First-principles data

[LDA] Ag2AsNi3 (space group R-3m): average volume per atom = 12.8 Å^3/atom
[PET-OMat-S (machine-learned potential)] AgAs2In3Te2 (space group P-4m2): G_H = 18.25 GPa, Young's modulus (Voigt–Reuss–Hill average) = 47.73 GPa, C11 = 68.98 GPa, C12 = 21.65 GPa, C13 = 33.49 GPa, C33 = 57.34 GPa
[PBEsol] Pt2SnSrTi (space group I-4m2): density of states N(E) averaged over approximately E_F ± 0.2 eV = 0.723 states/eV per atom, G_H = 31.09 GPa, Young's modulus (Voigt–Reuss–Hill average) = 85.49 GPa, C11 = 137.8 GPa, C12 = 89.58 GPa, C13 = 100.5 GPa
[r2SCAN+rVV10] Nb6InSn (space group Pm-3), -1% uniaxial strain along [001]: calculated band-gap energy = 0.00 eV
[r2SCAN] B7NP6 (space group R3), on the lattice of B7NAs6: mean nearest-neighbour (NN) spacing = 1.907 Å, ⟨d_NN⟩ (P site, 4-fold coordination) = 2.052 Å
[r2SCAN] Cu2AlInW4O16 (space group C2): harmonic mean of the directional hole effective masses = 2.729 m_e, ω_max(Γ) of the simulation cell = 886.5 cm⁻¹, mixing energy relative to CuInW2O8 and CuAlW2O8 in the C2/c structure = 14.30 meV per atom
[PBEsol] AlB2N4Sc (space group Pm): average high-frequency dielectric constant = 6.147, isotropically averaged refractive index n(λ → ∞) = 2.479
[PBEsol] Mg2S3SeZn2 (space group C2): average high-frequency dielectric constant = 5.237, isotropically averaged refractive index n(λ → ∞) = 2.288